First-principles data

We ran DFT-PBEsol on randomly distributed substitutional Cl on N sites in HfN (Fm-3m, cubic) (5.8 per 100 lattice sites, or 12% of the N sites) and found that its density ρ is 13.6 g/cm^3 and its (V − V_perfect)/V_perfect at equal number of lattice sites (uncertainty ≥ 0.5 pp) is 5.4 %.

We ran r²SCAN+rVV10 on polar orthorhombic (Pca21) ZrO2 with Al on 6.25% of the cation sites and compensating vacancies on 1.56% of the O sites ((001) film at +2% biaxial strain, one quasi-random Zr30Al2O63 cell) (remark: the polar phase is strongly distorted) and found that its density ρ is 5.703 g/cm^3 and its effective frequency of the polar phonons is 268 cm⁻¹.

When Ti-doped monoclinic Hf0.5Zr0.5O2 (P21/c) with 6.25% of cation sites substituted (clamped to the polar phase's (001) plane at -2% biaxial strain, in its own lowest orientation, one quasi-random Hf15Zr15Ti2O64 cell) is calculated with r²SCAN+rVV10, the density ρ is 8.040 g/cm^3 and the effective frequency of the polar phonons is 360 cm⁻¹.

When randomly located cobalt vacancy defects (V_Co) in AlCo (Pm-3m, cubic) (11.8 per 100 lattice sites, or 24% of the Co sites) is calculated with DFT-PBEsol, the density ρ is 5.41 g/cm^3 and the (V − V_perfect)/V_perfect at equal number of lattice sites (uncertainty ≥ 0.5 pp) is -1.5 %.